Simulation summary

crystal & space group & case & theory & remark & result \\
\hline
CdHg$_{2}$SeTe$_{2}$ & No. 156 & neutral Te$_{Se}$ defect, 24-atom cell & revPBE+D3(BJ) & - & calculated ε(lowest unoccupied) − ε(highest occupied) 0.000 eV \\
Pb$_{4}$SnS$_{4}$Te & No. 8 & - & DFT-PBEsol & - & calculated ε(lowest unoccupied) − ε(highest occupied) 0.128 eV \\
Cs$_{2}$ReCl$_{6}$ & No. 225 & S$_{Cl}$ defect, 1 in 24 & hybrid DFT (HSE06) & - & calculated ε(lowest unoccupied) − ε(highest occupied) 1.210 eV; net spin magnetisation per cell 11 Bohr magnetons; largest single-site spin moment (m$_{max}$) 2.599 Bohr magnetons \\
α-SrSi$_{2}$ & - & Pb$_{Si}$ defect, 1 in 16 & hybrid DFT (HSE06) & - & calculated ε(lowest unoccupied) − ε(highest occupied) 0.117 eV \\
Ga3Al3As5Sb & P3m1 & Si substituting for Ga (site 2 of 3), 16.7% Si & DFT (r2SCAN) & - & calculated ε(lowest unoccupied) − ε(highest occupied) 0.000 eV \\
2H-MoS$_{2}$ & - & neutral V$_{Mo}$ defect, 24-atom cell & DFT (LDA) & doubtful: the moment doesn't fit the electron count, so bands are partly filled on this k-mesh & calculated ε(lowest unoccupied) − ε(highest occupied) 0.000 eV \\
CdZn2O3 & P3m1 & In substituting for Cd (site 2 of 2), 1 in 6 & DFT-PBEsol & - & calculated ε(lowest unoccupied) − ε(highest occupied) 0.000 eV \\
In3Al3AsSb5 & Pm & neutral Al vacancy (next to 4 Sb), 24-atom cell & WC & - & calculated ε(lowest unoccupied) − ε(highest occupied) 0.000 eV \\
Ga5AlSb6 & P3m1 & Pb substituting for Ga (site 4 of 5), 1 in 15 & DFT (r2SCAN) & - & calculated ε(lowest unoccupied) − ε(highest occupied) 0.000 eV \\
TaNbO$_{5}$ & No. 10 & N$_{O}$ defect (site 2 of 6), 1 in 20 & r2SCANh & - & calculated ε(lowest unoccupied) − ε(highest occupied) 2.558 eV; net spin magnetisation per cell 1 Bohr magnetons; largest single-site spin moment (m$_{max}$) 0.638 Bohr magnetons \\
BiSb$_{5}$Te$_{6}$ & No. 156 & Pb$_{Sb}$ defect (site 3 of 5), 1 in 15 & PBE+D3(BJ) & - & calculated ε(lowest unoccupied) − ε(highest occupied) 0.000 eV \\
Ta$_{4}$As$_{3}$P & No. 5 & - & DFT-PBE & - & calculated ε(lowest unoccupied) − ε(highest occupied) 0.019 eV \\
KMgP & No. 67 & neutral H$_{i}$ defect, under -4.5% of biaxial strain in the (110) plane (on the ordered crystal's own axes), 24-atom cell & AM05 & - & calculated ε(lowest unoccupied) − ε(highest occupied) 0.000 eV \\
chalcopyrite CuInSe$_{2}$ & No. 122 & Cd$_{In}$ defect, 12.5% Cd & DFT (LDA) & - & calculated ε(lowest unoccupied) − ε(highest occupied) 0.000 eV \\
Al$_{3}$PAs$_{2}$ & No. 156 & neutral V$_{P}$ defect, under +1.2% of biaxial strain in the (0001) plane ({111} on the underlying cubic axes), 24-atom cell & HSEsol & - & calculated ε(lowest unoccupied) − ε(highest occupied) 0.000 eV \\
TiSnS$_{3}$Se & No. 156 & In$_{Ti}$ defect (next to 3 S and 3 Se), 1 in 6 & rev-vdW-DF2 & - & calculated ε(lowest unoccupied) − ε(highest occupied) 0.000 eV \\
roquesite (CuInS$_{2}$) & - & Si$_{In}$ defect, 12.5% Si & DFT-PBEsol & - & calculated ε(lowest unoccupied) − ε(highest occupied) 0.000 eV \\
Ta$_{2}$Nb$_{2}$AsP$_{3}$ & No. 5 & W$_{Ta}$ defect (site 2 of 2), 1 in 8 & DFT (LDA) & - & calculated ε(lowest unoccupied) − ε(highest occupied) 0.000 eV \\
K2PdCl4 & P4/mmm & neutral Cl vacancy, under +0.75% of biaxial strain in the (001) plane, 28-atom cell & HSEsol & - & calculated ε(lowest unoccupied) − ε(highest occupied) 1.845 eV; net spin magnetisation per cell 1 Bohr magnetons; largest single-site spin moment (m$_{max}$) 0.683 Bohr magnetons \\
SnMoS$_{4}$ & No. 187 & neutral V$_{S}$ defect (next to 3 Mo), under +2.4% of biaxial strain in the (0001) plane, 24-atom cell & rev-vdW-DF2 & doubtful: the moment doesn't fit the electron count, so bands are partly filled on this k-mesh & calculated ε(lowest unoccupied) − ε(highest occupied) 0.000 eV \\
In$_{6}$AsSb$_{5}$ & No. 156 & Sn$_{Sb}$ defect (site 4 of 5), 6.67% Sn & DFT-PBEsol & - & calculated ε(lowest unoccupied) − ε(highest occupied) 0.000 eV \\
Ga3AlP2Sb2 & Cm & Te substituting for Sb (next to 2 Al and 2 Ga), 1 in 8 & PBEsol+D3(BJ) & - & calculated ε(lowest unoccupied) − ε(highest occupied) 0.000 eV \\
Hf$_{3}$ZrS$_{7}$Se & No. 1 & Nb$_{Hf}$ defect (site 2 of 3), 1 in 6 & DFT-PBEsol & - & calculated ε(lowest unoccupied) − ε(highest occupied) 0.000 eV \\
AlN & - & neutral V$_{Al}$ defect in a sheet, 32-atom cell & HSE03 & - & calculated ε(lowest unoccupied) − ε(highest occupied) 1.611 eV; net spin magnetisation per cell 3 Bohr magnetons; largest single-site spin moment (m$_{max}$) 0.605 Bohr magnetons \\